First-principles data

At the r²SCAN level, Co2C (Pbcn) (on the lattice of Co2N) shows a ΘD (elastic) of 557.3 K. According to GGA-PBEsol, Hf1 Nb4 (C2/m) has a ΘD (elastic) of 236.7 K. According to r²SCAN, Al1 Ga1 N1 Sb1 (Pmc2_1) has a ΘD (elastic) of 362.9 K. At the r²SCAN level, Ga1 Nb2 (I4/mmm) shows a ΘD (elastic) of 367.5 K.